Computed values

crystal  symmetry  case  functional  remark  result
orthorhombic SrMgH<sub>4</sub>(010) slab  Cmc2<sub>1</sub>  6.6 Å thin film  HSE06  -  calculated energy gap 4.05 eV
tetragonal NaLi<sub>3</sub>Be<sub>4</sub>Sb<sub>4</sub>  I4mm  -  HSE06  -  ΔH<sub>f</sub> -0.26 eV per atom
triclinic Cu<sub>4</sub>Si<sub>2</sub>Te<sub>5</sub>Se  P1  -  PET-OMAD-S (machine-learned potential)  -  transverse elastic wave velocity in the polycrystal 2.009 km s⁻¹; Debye temperature derived from elastic moduli 230.5 K
monoclinic CsLi<sub>2</sub>H<sub>3</sub>O<sub>3</sub>  P2<sub>1</sub>/m  substitutional P impurity at the O site (site 2 of 3), with 4.17% phosphorus  r2SCAN  doubtful: it relaxed to a cell whose proportions differ from the given one's by over 8%  total spin magnetic moment of the cell 1 μB; largest local magnetic moment (spin contribution) 0.114 μB
cubic BaIr<sub>2</sub>(001) slab  P4<sub>3</sub>32  10.0 Å thin film  SevenNet-l3i5 (machine-learned potential)  -  surface formation energy 1.29 J/m²
cubic MgScNi<sub>4</sub>  F-43m  -  HISS  -  D(E) averaged from about 0.4 eV below to about 0.4 eV above E<sub>F</sub> 0.423 states/eV per atom
CoSn4  Ccce  (110) surface, 8.2 Å film  PBEsol  -  work function 4.32 eV
monoclinic ZrNbNO<sub>3</sub>  P2<sub>1</sub>  -  MACE-MPA-0 (machine-learned potential)  -  mean atomic volume 11.8 A^3/atom